Calculations on I incorporated on the Se sublattice (ISe) (site 4 of 6) in Cd₅HgSe₆ in Cm (1-in-18 replacement) with SevenNet-0+D3(BJ) (machine-learned potential) yield a substitution energy of -0.18 eV.